Simulation summary

[DFT-HSE06] trigonal ordered Sr0.25Ca0.75Cu(11-20) [P3m1, no. 156], 10.4 Å film (remark: doubtful): electronic density of states near the Fermi level (within about 0.2 eV) = 0.427 states/eV per atom
[DFT-r2SCAN] Ca4Al2N, (110)-oriented slab, about 8 Å thick (on the ordered crystal's own axes), with Ba for the outermost Ca: electronic density of states near the Fermi level (within about 0.2 eV) = 0.435 states/eV per atom
[DFT-r2SCAN] TaAu2Cu [P4/mmm], (110) surface, 6.2 Å film: electronic density of states near the Fermi level (within about 0.2 eV) = 0.539 states/eV per atom
[DFT (LDA)] tetragonal IrCo2Al(110) [P4/mmm, no. 123], 5.5 Å film (remark: doubtful): electronic density of states near the Fermi level (within about 0.2 eV) = 1.671 states/eV per atom, degree of spin polarisation around EF = -11.91 %
[DFT-r2SCAN] Fe5Ga [Cmmm]: electronic density of states near the Fermi level (within about 0.2 eV) = 0.532 states/eV per atom, degree of spin polarisation around EF = -36.02 %, maximum local spin moment = 2.806 μ_B
[DFT-r2SCAN] hexagonal TaFeB(10-10) [P-62m, no. 189], 15.3 Å film: electronic density of states near the Fermi level (within about 0.2 eV) = 0.468 states/eV per atom, degree of spin polarisation around EF = 34.75 %, maximum local spin moment = 1.994 μ_B
[DFT (LDA)] trigonal Nb3S4 [P-3m1, no. 164], isolated sheet, 2 layers: electronic density of states near the Fermi level (within about 0.2 eV) = 0.309 states/eV per atom
[DFT-r2SCAN] tetragonal MgSc2Pt2(100) [P4/mbm, no. 127], 7.5 Å film (remark: doubtful): electronic density of states near the Fermi level (within about 0.2 eV) = 0.788 states/eV per atom